DFT results

A (110) slab of Zn2AuZr (≈9-Å-thick layer) was studied in v2-sregTM, where its work function equals 4.35 eV.
Within r²SCAN, a (100) slab of Pd7Pt3 (C2/m) (film thickness 13.7 Å) is found to have a work function of 5.01 eV.
A (110) slab of CuMoTi2 (Fm-3m) (film thickness 6.5 Å) was studied in r²SCAN, where its work function equals 4.34 eV.
Within BEEF-vdW, a (100) slab of CoRuLaB2 (I-4m2) (film thickness 11.3 Å) is found to have a work function of 4.27 eV.